Computed values

1. Si–O bond rupture by aqueous HF$_{2}$⁻ attack on borosilicate glass modeled as the SiF$_{3}$–OB(OH)$_{3}$⁻ cluster, 3 additional explicit H₂O, etchant at 1 mol L⁻¹, associative reaction path: r2SCAN-D4/SMD//B3LYP-D4 (remark: this method missed its lab check; continuum solvation is poor at so high a charge) complexation free energy at 25 °C (reactant complex minus separated reactants) 17.0 kJ/mol, Gibbs energy of activation Δ‡G for TS1 measured from the isolated reactants (formation of the Si-F bond, 25 °C) 22.6 kJ/mol, G$_{rel}$ of the 1st intermediate (adduct, T = 25 °C, referenced to separated reactants) -16.2 kJ/mol, ΔG(separated reactants → TS2) for Si–O bond formation with transfer of H at 25 °C 11.3 kJ/mol, G(INT2, adduct) − G(separated reactants) at 25 °C -12.4 kJ/mol, ΔG(TS3, H transfer) vs. separated reactants at 25 °C -16.8 kJ/mol
2. Ge-O bond breaking by OH⁻(aq) in GeO$_{2}$ modeled as a GeCl(OH)$_{2}$-OGeH$_{3}$ cluster, 3 additional explicit H₂O, etchant at 1 mol L⁻¹, associative reaction path: ωB97M-V/C-PCM//B3LYP-D4 (remark: this method missed its lab check) complexation free energy at 25 °C (reactant complex minus separated reactants) -22.8 kJ/mol, G$_{rel}$ of the 1st TS (Ge–O formation with 2-fold H transfer, 25 °C, separated reactants as reference) 6.8 kJ/mol, G$_{rel}$ of the 1st intermediate (adduct, T = 25 °C, referenced to separated reactants) -63.9 kJ/mol, relative Gibbs energy of TS2 (2 H transfers, 25 °C, separated reactants = 0) 0.2 kJ/mol, G(INT2, adduct) − G(separated reactants) at 25 °C -5.2 kJ/mol, Gibbs energy ΔG of the Ge–O bond-breaking transition state TS3 at 25 °C referenced to infinitely separated reactants 0.8 kJ/mol
3. aqueous cleavage of the Si-O bond of Si(OH)2-O in the ring Si(OH)2O(Si(OH)2O) (a cluster model of strained SiO2) by HF with H3O⁺, 3 additional explicit water molecules, 1 M preassociated etchant, associative pathway: PBE0-D3(BJ)/SMD//B3LYP-D4 (remark: this method missed its lab check) complexation free energy at 25 °C (reactant complex minus separated reactants) 18.6 kJ/mol, G$_{rel}$ of the 1st TS (Si–F formation with 2-fold H transfer, 25 °C, separated reactants as reference) 33.0 kJ/mol, G$_{rel}$ of the 1st intermediate (adduct, T = 25 °C, referenced to separated reactants) -8.1 kJ/mol, G(INT2, adduct) − G(separated reactants) at 25 °C -4.5 kJ/mol, relative free energy of the product complex (PC) at 25 °C, with the sum of the isolated reactants set to zero -86.6 kJ/mol
4. aqueous cleavage of the Sn-O bond of Sn(OH)3-OZn(OH)(H2O)2 (a cluster model of an oxide of In, Ga, Zn or Sn, such as IGZO or ITO) by oxalic acid, 3 further explicit waters, etchant at 1 mol/L: ωB97M-V/C-PCM//B3LYP-D4 (remark: this method missed its lab check; includes the metal's uptake of water; the metal may hold too few waters; forms with a further bridge, which can be much lower, were left out) complexation free energy at 25 °C (reactant complex minus separated reactants) -36.3 kJ/mol, relative free energy of the product complex (PC) at 25 °C, with the sum of the isolated reactants set to zero -146.7 kJ/mol
5. aqueous oxidation of the Si-Si bond of SiH3-SiH3 (a cluster model of silicon) by H2O2 with HCl, one-step oxidation mechanism, with 3 additional explicit waters, etchant as a preformed complex at 1 M: DLPNO-CCSD(T)/CBS//B3LYP-D4 plus ωB97M-V/SMD solvation (remark: this method missed its lab check) complexation free energy at 25 °C (reactant complex minus separated reactants) 35.0 kJ/mol, Gibbs energy of the transition state relative to the separated reactants (2 Si-O bonds form, Si-Si breaks, O-O breaks and H transfer, 25 °C) 134.0 kJ/mol, relative free energy of the product complex (PC) at 25 °C, with the sum of the isolated reactants set to zero -486.5 kJ/mol
6. the aqueous cleavage of the Sn-O bond of Sn(OH)3-OSn(OH)3 (a cluster model of SnO2) by HO2⁻ (keeping its O-O bond), 3 further explicit waters, etchant at 1 mol/L, a path on which the metal first binds the new group: ωB97M-V/C-PCM//B3LYP-D4 (remark: this method missed its lab check; includes the metal's uptake of water; the metal may hold too few waters; forms with a further bridge, which can be much lower, were left out) complexation free energy at 25 °C (reactant complex minus separated reactants) -127.1 kJ/mol, Gibbs energy of activation Δ‡G for TS1 measured from the isolated reactants (formation of the Sn-O bond, 25 °C) -123.7 kJ/mol, G$_{rel}$ of the 1st intermediate (intact bond, new metal-bound group other than H2O, T = 25 °C, referenced to separated reactants) -143.0 kJ/mol, relative Gibbs energy of TS2 (2 H transfers, 25 °C, separated reactants = 0) -110.6 kJ/mol, ΔG(IM2) relative to isolated reactants (bond unbroken, new metal-bound group other than H₂O, T = 25 °C) -144.9 kJ/mol, Gibbs energy ΔG of the Sn–O bond-breaking transition state TS3 at 25 °C referenced to infinitely separated reactants -103.1 kJ/mol
7. wet-etch step in which aqueous F⁻ breaks the Si-Ge bond of the SiGe cluster model SiH(GeH$_{3}$)F-GeH$_{3}$, 3 additional explicit H₂O, etchant at 1 mol L⁻¹, associative reaction path: r2SCAN-D4/SMD//B3LYP-D4 (remark: this method missed its lab check) complexation free energy at 25 °C (reactant complex minus separated reactants) 32.3 kJ/mol, G$_{rel}$ of the 1st intermediate (adduct, T = 25 °C, referenced to separated reactants) 4.5 kJ/mol, free energy of the second transition state (Si–Ge bond breaking) relative to the isolated reactants at 25 °C 41.9 kJ/mol, Gibbs free energy of the second intermediate (bond cleaved, new group on the central atom) relative to the separated reactants at 25 °C 37.0 kJ/mol, relative Gibbs energy of IM3 at 25 °C (bond broken, new group bound to the center, separated reactants = 0) 33.9 kJ/mol, G$_{rel}$ of the 4th TS (H transfer, 25 °C, zero at separated reactants) 25.0 kJ/mol
8. Si–O bond cleavage in Si(OH)F$_{2}$-OH by H2O in the aqueous phase, in neat water with 3 additional explicit waters, associative route: r2SCAN-D4/SMD//B3LYP-D4 (remark: this method missed its lab check) complexation free energy at 25 °C (reactant complex minus separated reactants) -1.6 kJ/mol, Gibbs energy of activation Δ‡G for TS1 measured from the isolated reactants (formation of the Si-O bond, 25 °C) 23.7 kJ/mol, Gibbs free energy change for forming the intermediate adduct from the separated reactants at 25 °C 12.8 kJ/mol, free energy of the second transition state (Si–O bond breaking and 2 hydrogen transfers) with respect to the isolated reactants at 25 °C 58.1 kJ/mol, relative free energy of the product complex (PC) at 25 °C, with the sum of the isolated reactants set to zero -1.2 kJ/mol
9. aqueous cleavage of the Si-O bond of Si(OH)3-OH by H2O2 (keeping its O-O bond), 3 additional explicit H₂O, etchant at 1 mol L⁻¹, associative reaction path: LC-ωPBE-D3(BJ)/SMD//B3LYP-D4 (remark: this method missed its lab check) complexation free energy at 25 °C (reactant complex minus separated reactants) 20.6 kJ/mol, G$_{rel}$ of the 1st intermediate (adduct, T = 25 °C, referenced to separated reactants) 78.3 kJ/mol, G(INT2, adduct) − G(separated reactants) at 25 °C 67.2 kJ/mol, Int3 adduct free energy vs. free reactants (25 °C) 66.1 kJ/mol, Gibbs energy ΔG of the Si–O bond-breaking transition state TS3 at 25 °C referenced to infinitely separated reactants 71.4 kJ/mol, relative free energy of the product complex (PC) at 25 °C, with the sum of the isolated reactants set to zero 33.5 kJ/mol
10. Si-N bond-breaking reaction in wet etching of silicon nitride by aqueous F⁻ (cluster model Si(OH)$_{3}$-NHSiF$_{3}$), 3 additional explicit H₂O, etchant at 1 mol L⁻¹, associative reaction path: r2SCAN-D4/SMD//B3LYP-D4 (remark: this method missed its lab check) complexation free energy at 25 °C (reactant complex minus separated reactants) -1.9 kJ/mol, Gibbs energy of activation Δ‡G for TS1 measured from the isolated reactants (formation of the Si-F bond, 25 °C) 65.9 kJ/mol, Gibbs free energy change for forming the intermediate adduct from the separated reactants at 25 °C 7.6 kJ/mol, free energy of the second transition state (Si–N bond breaking) relative to the isolated reactants at 25 °C 60.3 kJ/mol, relative free energy of the product complex (PC) at 25 °C, with the sum of the isolated reactants set to zero -8.0 kJ/mol
11. Si–Si bond scission by H$_{2}$F$_{3}$⁻ in water for the silicon model cluster SiH$_{2}$(SiH$_{3}$)–SiH$_{3}$, 3 additional explicit H₂O, etchant at 1 mol L⁻¹, associative reaction path: ωB97M-V/C-PCM//B3LYP-D4 (remark: this method missed its lab check) complexation free energy at 25 °C (reactant complex minus separated reactants) 36.0 kJ/mol, G$_{rel}$ of the 1st TS (Si–F formation with 2-fold H transfer, 25 °C, separated reactants as reference) 81.7 kJ/mol, Gibbs free energy change for forming the intermediate adduct from the separated reactants at 25 °C 73.9 kJ/mol, ΔG(25 °C) for separated reactants → TS2 (2 H transfers accompanying Si–Si cleavage) 107.3 kJ/mol, relative free energy of the product complex (PC) at 25 °C, with the sum of the isolated reactants set to zero -53.5 kJ/mol
12. aqueous cleavage of the Si-O bond of Si(OH)-O at a bridgehead of the cage Si(OSiH2O)3SiH (a cluster model of SiO2) by acid hydrolysis with H3O⁺, 3 additional explicit H₂O, etchant at 1 mol L⁻¹, associative reaction path: LC-ωPBE-D3(BJ)/SMD//B3LYP-D4 (remark: this method missed its lab check; probably too high, as the hydronium must stay beside the bond) complexation free energy at 25 °C (reactant complex minus separated reactants) 41.3 kJ/mol, Gibbs free energy of the first transition state (Si-O bond formation and H transfer) relative to the separated reactants at 25 °C 87.2 kJ/mol, G$_{rel}$ of the 1st intermediate (adduct, T = 25 °C, referenced to separated reactants) 82.2 kJ/mol, Gibbs free energy of the second transition state (H transfer) relative to the separated reactants at 25 °C 87.3 kJ/mol, G(INT2, adduct) − G(separated reactants) at 25 °C 79.7 kJ/mol, G(TS3, Si-O breaking + H transfer) − G(separated reactants) at 25 °C 88.9 kJ/mol
13. aqueous acid attack by H$_{3}$O⁺ on cluster-modeled InAs (In(OH)$_{2}$(H$_{2}$O)-AsH$_{2}$) with hydrolytic In-As bond rupture, reactants plus 3 explicit H2O, etchant conc. 1 M, hydrolysis route: r2SCAN-D4/SMD//B3LYP-D4 (remark: this method missed its lab check; includes the metal's uptake of water; the metal may hold too few waters) complexation free energy at 25 °C (reactant complex minus separated reactants) -44.0 kJ/mol, Gibbs energy of the first transition state relative to the separated reactants (3 H transfers, 25 °C) 48.3 kJ/mol, Gibbs free energy of the intermediate (bond intact, no new ligand other than water on the metal) relative to the separated reactants at 25 °C 5.2 kJ/mol, free energy of the second transition state (In–As bond breaking) relative to the isolated reactants at 25 °C 23.4 kJ/mol, relative free energy of the product complex (PC) at 25 °C, with the sum of the isolated reactants set to zero 13.5 kJ/mol
14. the aqueous cleavage of the Si-N bond of Si(NH2)2(OH)-NH2 (a cluster model of silicon nitride) by F⁻, 3 further explicit waters, etchant at 1 mol/L, associative path: ωB97M-V/SMD//B3LYP-D4 (remark: this method missed its lab check) complexation free energy at 25 °C (reactant complex minus separated reactants) 17.4 kJ/mol, Gibbs energy of activation Δ‡G for TS1 measured from the isolated reactants (formation of the Si-F bond, 25 °C) 59.7 kJ/mol, G$_{rel}$ of the 1st intermediate (adduct, T = 25 °C, referenced to separated reactants) 42.5 kJ/mol, Gibbs free energy of the second transition state (H transfer) relative to the separated reactants at 25 °C 49.8 kJ/mol, G(INT2, adduct) − G(separated reactants) at 25 °C 35.3 kJ/mol, G(TS3, Si-N breaking + H transfer) − G(separated reactants) at 25 °C 38.7 kJ/mol
15. OH⁻-mediated Si–N bond breaking in the Si(NH$_{2}$)$_{2}$F-NHSiH$_{3}$ cluster model of silicon nitride in water, 4 additional explicit H₂O, etchant at 1 mol L⁻¹, associative reaction path: r2SCAN-D4/SMD//B3LYP-D4 (remark: this method missed its lab check) complexation free energy at 25 °C (reactant complex minus separated reactants) 18.7 kJ/mol, Gibbs energy of activation Δ‡G for TS1 measured from the isolated reactants (formation of the Si-O bond, 25 °C) 47.4 kJ/mol, G$_{rel}$ of the 1st intermediate (adduct, T = 25 °C, referenced to separated reactants) -14.6 kJ/mol, Gibbs free energy of the second transition state (H transfer) relative to the separated reactants at 25 °C 11.8 kJ/mol, G(INT2, adduct) − G(separated reactants) at 25 °C 15.1 kJ/mol, relative free energy of the product complex (PC) at 25 °C, with the sum of the isolated reactants set to zero -37.4 kJ/mol
16. Zn–O scission by OH⁻(aq) in a cluster model of In, Ga, Zn or Sn oxide such as IGZO or ITO (Zn(OH)(H$_{2}$O)$_{2}$–OSn(OH)$_{3}$), reactants plus 3 explicit H2O, etchant conc. 1 M, hydrolysis route: LC-ωPBE-D3(BJ)/SMD//B3LYP-D4 (remark: this method missed its lab check; includes the metal's uptake of water; the metal may hold too few waters; forms with a further bridge, which can be much lower, were left out) complexation free energy at 25 °C (reactant complex minus separated reactants) -120.3 kJ/mol, ΔG‡ (Zn–O cleavage, 25 °C, vs. separated reactants) -56.8 kJ/mol, relative free energy of the product complex (PC) at 25 °C, with the sum of the isolated reactants set to zero -72.4 kJ/mol
17. ethylenediamine-assisted hydrolysis of the Si–N bond in the silicon nitride cluster model Si(OH)$_{3}$-NH$_{2}$ in aqueous solution, 3 additional explicit H₂O, etchant at 1 mol L⁻¹, associative reaction path: LC-ωPBE-D3(BJ)/SMD//B3LYP-D4 (remark: this method missed its lab check) complexation free energy at 25 °C (reactant complex minus separated reactants) 3.6 kJ/mol, Gibbs free energy of the first transition state (Si-O bond formation and H transfer) relative to the separated reactants at 25 °C 41.5 kJ/mol, G$_{rel}$ of the 1st intermediate (adduct, T = 25 °C, referenced to separated reactants) 3.7 kJ/mol, G(INT2, adduct) − G(separated reactants) at 25 °C -13.6 kJ/mol, Gibbs energy ΔG of the Si–N bond-breaking transition state TS3 at 25 °C referenced to infinitely separated reactants 6.0 kJ/mol, relative free energy of the product complex (PC) at 25 °C, with the sum of the isolated reactants set to zero -39.2 kJ/mol
18. the aqueous cleavage of the Si-O bond of Si(OH)3-OTi(OH)3 (a cluster model of a silicate of Ti) by F⁻, 3 further explicit waters, etchant at 1 mol/L, associative path: r2SCAN-D4/SMD//B3LYP-D4 (remark: this method missed its lab check; includes the metal's uptake of water; the metal may hold too few waters; forms with a further bridge, which can be much lower, were left out) complexation free energy at 25 °C (reactant complex minus separated reactants) -17.2 kJ/mol, Gibbs energy of activation Δ‡G for TS1 measured from the isolated reactants (formation of the Si-F bond, 25 °C) 24.5 kJ/mol, Gibbs free energy change for forming the intermediate adduct from the separated reactants at 25 °C 2.7 kJ/mol, free energy of the second transition state (Si–O bond breaking) relative to the isolated reactants at 25 °C 34.0 kJ/mol, relative free energy of the product complex (PC) at 25 °C, with the sum of the isolated reactants set to zero -1.5 kJ/mol
19. aqueous etch step in which water, assisted by H$_{3}$PO$_{4}$, cleaves the Si-Si bond of the Si cluster model Si(OH)$_{3}$-SiH$_{3}$, 3 additional explicit H₂O, etchant at 1 mol L⁻¹, associative reaction path: LC-ωPBE-D3(BJ)/SMD//B3LYP-D4 (remark: this method missed its lab check) complexation free energy at 25 °C (reactant complex minus separated reactants) 27.6 kJ/mol, Gibbs free energy change for forming the intermediate adduct from the separated reactants at 25 °C 81.4 kJ/mol, ΔG(25 °C) for separated reactants → TS2 (3 H transfers accompanying Si–Si cleavage) 114.3 kJ/mol, relative free energy of the product complex (PC) at 25 °C, with the sum of the isolated reactants set to zero -75.5 kJ/mol
20. Ga(OH)$_{2}$(H$_{2}$O)–NHGa(OH)$_{2}$(H$_{2}$O) + H2O (aqueous Ga–N cleavage assisted by NH$_{3}$, GaN cluster model), reactants plus 3 explicit H2O, etchant conc. 1 M, hydrolysis route: ωB97M-V/SMD//B3LYP-D4 (remark: this method missed its lab check; includes the metal's uptake of water; the metal may hold too few waters; forms with a further bridge, which can be much lower, were left out) complexation free energy at 25 °C (reactant complex minus separated reactants) -26.0 kJ/mol, ΔG‡ (Ga–N cleavage, 25 °C, vs. separated reactants) 39.1 kJ/mol, relative free energy of the product complex (PC) at 25 °C, with the sum of the isolated reactants set to zero -34.4 kJ/mol
21. the aqueous oxidation of the Si-H bond of SiH(SiH3)2-H (a cluster model of silicon) by ClO⁻, 3 further explicit waters, etchant at 1 mol/L, multistep oxidation: r2SCAN-D4/SMD//B3LYP-D4 (remark: this method missed its lab check) complexation free energy at 25 °C (reactant complex minus separated reactants) 39.4 kJ/mol, Gibbs energy of activation Δ‡G for TS1 measured from the isolated reactants (formation of the Si-O bond, 25 °C) 48.6 kJ/mol, Gibbs free energy change for forming the intermediate adduct from the separated reactants at 25 °C 44.6 kJ/mol, Gibbs energy of the second transition state relative to the separated reactants (H-O forms, Si-H breaks and O-Cl breaks, 25 °C) 51.4 kJ/mol, relative free energy of the product complex (PC) at 25 °C, with the sum of the isolated reactants set to zero -357.3 kJ/mol
22. the aqueous oxidation of the Si-H bond of SiH(SiH3)2-H (a cluster model of silicon) by HO2⁻, no further explicit waters, etchant at 1 mol/L: LC-ωPBE-D3(BJ)/SMD//B3LYP-D4 (remark: this method missed its lab check; with so few waters the separated reactants lie too high, so the etchant seems too reactive) complexation free energy at 25 °C (reactant complex minus separated reactants) 25.8 kJ/mol, relative free energy of the product complex (PC) at 25 °C, with the sum of the isolated reactants set to zero -422.8 kJ/mol
23. the aqueous cleavage of the Si-O bond of Si(OSiH3)F2-OSiH3 (a cluster model of SiO2) by NH3, 3 further explicit waters, etchant at 1 mol/L, associative path: ωB97M-V/SMD//B3LYP-D4 (remark: this method missed its lab check) complexation free energy at 25 °C (reactant complex minus separated reactants) 32.6 kJ/mol, Gibbs energy of activation Δ‡G for TS1 measured from the isolated reactants (formation of the Si-N bond, 25 °C) 45.3 kJ/mol, G$_{rel}$ of the 1st intermediate (adduct, T = 25 °C, referenced to separated reactants) 14.1 kJ/mol, relative free energy of TS2 at 25 °C (Si-O bond formation, separated reactants taken as zero) 37.6 kJ/mol, G(INT2, adduct) − G(separated reactants) at 25 °C 19.3 kJ/mol, Gibbs energy ΔG of transition state 3 (involving 3 hydrogen transfers) at 25 °C referenced to the reactants at infinite separation 49.2 kJ/mol
24. aqueous cleavage of the In-O bond of In(OH)2(H2O)-OSi(OH)3 (a cluster model of a silicate of In) by acid hydrolysis with H3O⁺, reactants plus 3 explicit H2O, etchant conc. 1 M, hydrolysis route: ωB97M-V/C-PCM//B3LYP-D4 (remark: this method missed its lab check; includes the metal's uptake of water; the metal may hold too few waters; forms with a further bridge, which can be much lower, were left out) complexation free energy at 25 °C (reactant complex minus separated reactants) -71.8 kJ/mol, ΔG‡ (In–O cleavage, 25 °C, vs. separated reactants) -25.8 kJ/mol, relative free energy of the product complex (PC) at 25 °C, with the sum of the isolated reactants set to zero -22.0 kJ/mol
25. aqueous cleavage of the Si-O bond of SiF3-OSi(CH3)3 (a cluster model of a silylated oxide or low-k film) by H3PO4, 3 additional explicit H₂O, etchant at 1 mol L⁻¹, associative reaction path: ωB97M-V/SMD//B3LYP-D4 (remark: this method missed its lab check) complexation free energy at 25 °C (reactant complex minus separated reactants) 31.3 kJ/mol, Gibbs energy of activation Δ‡G for TS1 measured from the isolated reactants (formation of the Si-O bond, 25 °C) 34.2 kJ/mol, G$_{rel}$ of the 1st intermediate (adduct, T = 25 °C, referenced to separated reactants) 24.1 kJ/mol, relative free energy of TS2 at 25 °C (Si-O bond formation, separated reactants taken as zero) 38.0 kJ/mol, G(INT2, adduct) − G(separated reactants) at 25 °C 25.5 kJ/mol, Int3 adduct free energy vs. free reactants (25 °C) 23.0 kJ/mol
26. the aqueous oxidation of the Ge-Si bond of GeH2(SiH3)-SiH3 (a cluster model of SiGe) by H2O2 with F⁻, 3 further explicit waters, etchant at 1 mol/L, its parts already together, multistep oxidation: ωB97M-V/C-PCM//B3LYP-D4 (remark: this method missed its lab check) complexation free energy at 25 °C (reactant complex minus separated reactants) 37.0 kJ/mol, Gibbs energy of activation Δ‡G for TS1 measured from the isolated reactants (formation of the Si-F bond, 25 °C) 43.9 kJ/mol, Gibbs free energy of the first intermediate (bond intact) relative to the separated reactants at 25 °C 35.2 kJ/mol, free energy of the second transition state (Ge–Si bond breaking) relative to the isolated reactants at 25 °C 48.2 kJ/mol, ΔG of IM2 relative to isolated reactants at 25 °C (bond broken, vacated site empty) 44.9 kJ/mol, Gibbs energy of the third intermediate relative to the separated reactants (with the bond broken and nothing in its place, 25 °C) 40.0 kJ/mol
27. the aqueous cleavage of the Si-O bond of Si(OSiH3)2(CH3)-OSiH3 (a cluster model of a low-k organosilicate) by F⁻ with NH4⁺, 3 further explicit waters, etchant at 1 mol/L, its parts already together, associative path: PBE0-D3(BJ)/SMD//B3LYP-D4 (remark: this method missed its lab check) complexation free energy at 25 °C (reactant complex minus separated reactants) 31.9 kJ/mol, Gibbs energy of activation Δ‡G for TS1 measured from the isolated reactants (formation of the Si-F bond, 25 °C) 62.9 kJ/mol, Gibbs free energy change for forming the intermediate adduct from the separated reactants at 25 °C 55.3 kJ/mol, free energy of the second transition state (Si–O bond breaking) relative to the isolated reactants at 25 °C 79.9 kJ/mol, relative free energy of the product complex (PC) at 25 °C, with the sum of the isolated reactants set to zero 56.5 kJ/mol
28. the aqueous cleavage of the Ge-H bond of Ge(SiH3)3-H (a cluster model of SiGe) by F⁻, 3 further explicit waters, etchant at 1 mol/L, direct path with no adduct: ωB97M-V/SMD//B3LYP-D4 (remark: this method missed its lab check) complexation free energy at 25 °C (reactant complex minus separated reactants) 37.1 kJ/mol, Gibbs energy of the first transition state relative to the separated reactants (Ge-F forms, Ge-O forms and Ge-H breaks, 25 °C) 181.2 kJ/mol, relative Gibbs energy ΔG of the intermediate (bond cleaved, incoming group bound to the central atom, 25 °C, separated reactants as zero) 180.1 kJ/mol, Gibbs free energy of the second transition state (H transfer) relative to the separated reactants at 25 °C 182.0 kJ/mol, relative free energy of the product complex (PC) at 25 °C, with the sum of the isolated reactants set to zero 58.2 kJ/mol
29. the aqueous cleavage of the Si-F bond of Si(OH)F2-F by water (helped by HF), 3 further explicit waters, etchant at 1 mol/L, associative path: r2SCAN-D4/SMD//B3LYP-D4 (remark: this method missed its lab check) complexation free energy at 25 °C (reactant complex minus separated reactants) 19.7 kJ/mol, G$_{rel}$ of the 1st intermediate (adduct, T = 25 °C, referenced to separated reactants) 8.1 kJ/mol, G(INT2, adduct) − G(separated reactants) at 25 °C 4.1 kJ/mol, G$_{rel}$ of TS3 (breaking Si···F bond, 3 H transfers, zero at separated reactants, 25 °C) 34.1 kJ/mol, relative free energy of the product complex (PC) at 25 °C, with the sum of the isolated reactants set to zero 14.7 kJ/mol
30. aqueous-phase scission of the germanium–silicon bond in GeH(SiH$_{3}$)(OH)-SiH$_{3}$ (a molecular model for SiGe) by HF, 3 additional explicit H₂O, etchant at 1 mol L⁻¹, associative reaction path: LC-ωPBE-D3(BJ)/SMD//B3LYP-D4 (remark: this method missed its lab check) complexation free energy at 25 °C (reactant complex minus separated reactants) 14.8 kJ/mol, G$_{rel}$ of the 1st TS (Ge–F formation with 4-fold H transfer, 25 °C, separated reactants as reference) 60.5 kJ/mol, Gibbs free energy change for forming the intermediate adduct from the separated reactants at 25 °C 9.0 kJ/mol, free energy of the second transition state (Ge–Si bond breaking and 2 hydrogen transfers) with respect to the isolated reactants at 25 °C 167.8 kJ/mol, relative free energy of the product complex (PC) at 25 °C, with the sum of the isolated reactants set to zero -2.9 kJ/mol
31. Si-N bond breaking by HF$_{2}$⁻ (aqueous, SiO_xN_y cluster model Si(OSiH$_{3}$)(NH$_{2}$)$_{2}$-NHSiH$_{3}$), 3 additional explicit H₂O, etchant at 1 mol L⁻¹, associative reaction path: PBE0-D3(BJ)/SMD//B3LYP-D4 (remark: this method missed its lab check) complexation free energy at 25 °C (reactant complex minus separated reactants) 23.6 kJ/mol, Gibbs energy of activation Δ‡G for TS1 measured from the isolated reactants (formation of the Si-F bond, 25 °C) 43.4 kJ/mol, G$_{rel}$ of the 1st intermediate (adduct, T = 25 °C, referenced to separated reactants) -27.7 kJ/mol, G(INT2, adduct) − G(separated reactants) at 25 °C 50.3 kJ/mol, Int3 adduct free energy vs. free reactants (25 °C) 13.8 kJ/mol, ΔG(isolated reactants → Si–N cleavage TS4) at 25 °C 35.2 kJ/mol
32. Si–O bond rupture by aqueous OH⁻ attack on borosilicate glass modeled as the Si(OH)$_{3}$–OB(OH)$_{3}$⁻ cluster, 3 additional explicit H₂O, etchant at 1 mol L⁻¹, associative reaction path: LC-ωPBE-D3(BJ)/SMD//B3LYP-D4 (remark: this method missed its lab check; continuum solvation is poor at so high a charge) complexation free energy at 25 °C (reactant complex minus separated reactants) 2.1 kJ/mol, Gibbs energy of activation Δ‡G for TS1 measured from the isolated reactants (formation of the Si-O bond, 25 °C) 69.6 kJ/mol, Gibbs free energy change for forming the intermediate adduct from the separated reactants at 25 °C 43.3 kJ/mol, relative Gibbs energy of TS2 (Si-O cleavage and H transfer, 25 °C, separated reactants = 0) 57.2 kJ/mol, relative free energy of the product complex (PC) at 25 °C, with the sum of the isolated reactants set to zero 15.0 kJ/mol